Computed values

Al6RhSr (P4/mmm, #123) by GGA-PBEsol => N(E) within ~0.2 eV of EF 0.349 states/eV per atom, Hill-averaged shear modulus GH 43.63 GPa, Hill Young's modulus EH 110.7 GPa, single-crystal elastic constant C11 140.2 GPa, single-crystal elastic constant C12 42.50 GPa, single-crystal elastic constant C13 54.48 GPa
Ag2NiSnTe4 (I-42m, #121) by r²SCAN => atomic volume 30.3 Å³ per atom
Cu2Ga3Sr (P6/mmm, #191) by LDA => atomic volume 16.6 Å³ per atom
GaN, [1-100], [11-20] shear strain component = +2.25% by GFN1-xTB (tight binding) => strain energy per atom 1.136 meV atom⁻¹, τ 1.247 GPa
AuHg3Pt2 (P4/mmm, #123), at a pressure of 3 GPa by BEEF-vdW => atomic volume 19.0 Å³ per atom
Se4Tl3V (I-43m, #217), +1.5% (111) biaxial strain by TASK => calculated smallest direct gap 2.037 eV
NRuTa2 (P-6m2, #187) by BLYP => atomic volume 14.3 Å³ per atom
MgNiSc (P-62m, #189) by r²SCAN+rVV10 => atomic volume 17.4 Å³ per atom
Cd2OTe (I-42d, #122), -1.5% (001) biaxial strain by HSE06 => calculated smallest direct gap 0.653 eV, strain energy per atom 1.453 meV atom⁻¹, mean in-plane normal stress in the tension-positive convention -0.663 GPa
B2O6SnTi (R-3, #148), -0.8% (11-20) biaxial strain by HSE06 => calculated band gap 3.09 eV
Ag3AlGa2O6 (C2/m) by r²SCAN => ΔHf -1.71 eV atom⁻¹
CdMg3S2Te2 (Pm, #6), +0.75% (001) biaxial strain by HISS => calculated band gap 2.25 eV
Ge10PbSn (Cm, #8) by MACE-MPA-0 (machine-learned potential) => Hill-averaged shear modulus GH 27.89 GPa, Hill Young's modulus EH 72.39 GPa, highest Γ-point phonon frequency of the simulation cell 252.5 cm-1, enthalpy of mixing ΔH_mix from the P3m1 end members SnGe5 and PbGe5 0.907 meV atom⁻¹, Voigt-Reuss-Hill Poisson ratio ν_VRH 0.298, polycrystalline longitudinal sound velocity 4.130 km/s
Ca2S3Sn (P-3m1, #164) by r²SCAN => mh* (harmonic average over directions) 0.462 m0
BGa3P4 (R3m, #160), +2% strain along the [0001] axis, no transverse cell relaxation by evGW@r²SCAN => calculated smallest direct gap 1.821 eV
TiTaPdAl3 (Amm2) by HSE06 => atomic volume 15.6 Å³ per atom
ordered Ge0.25Si0.75 (P-4m2, #115), +1.5% (001) biaxial strain by WC => strain energy per atom 4.473 meV atom⁻¹, mean in-plane normal stress in the tension-positive convention 2.280 GPa
CdZnSeTe (Pmm2), +3% biaxial strain in the (001) plane, other dimensions held by r²SCAN => calculated smallest direct gap 0.895 eV
B4Ta3Zr (Pmm2, #25) by GAM => N(E) within ~0.2 eV of EF 0.223 states/eV per atom
CrRu4V3 (Im-3m, #229) by GGA-PBEsol => ΔHf -0.13 eV atom⁻¹
Br3CsPb (I4/mcm, #140) by LDA => calculated smallest direct gap 1.724 eV
In3Rh2 (P-3m1, #164) by HSE06 => N(E) within ~0.2 eV of EF 0.523 states/eV per atom
A15 V3Ga (Pm-3n) by HSE06 => N(E) within ~0.2 eV of EF 1.253 states/eV per atom
TiNbSe4 (P-3m1) by HSE06+D3(BJ) => atomic volume 20.0 Å³ per atom
CdPd2Zr (Fm-3m, #225) by GGA-PBEsol => single-crystal elastic constant C44 66.68 GPa, Voigt-Reuss-Hill Poisson ratio ν_VRH 0.392, polycrystalline longitudinal sound velocity 4.479 km/s, polycrystalline transverse sound velocity 1.889 km/s, Debye temperature from elastic constants 246.3 K
AtBaH (P4/nmm, #129) by r²SCAN => static k value 10.1
InLiPtZr (F-43m, #216) by MACE-MPA-0 (machine-learned potential) => atomic volume 17.4 Å³ per atom
Ta2Ru2IrCo3 (C2/m) by GGA-PBEsol => ΔHf -0.27 eV atom⁻¹
Cu2InO4Sc (P2/m, #10) by DD-PBE0 => calculated smallest direct gap 3.088 eV
AsB5P2Sb2 (R3m, #160) by r²SCAN (remark: without LO-TO splitting) => highest phonon wavenumber at q = 0 (without LO–TO splitting) 785 cm-1
SSe2Sr3 (P-3m1, #164), at a pressure of 2 GPa by HSE06 => calculated band gap 3.07 eV
Al2GeN4Zn (Pm, #6) by HSE06 => calculated band gap 2.96 eV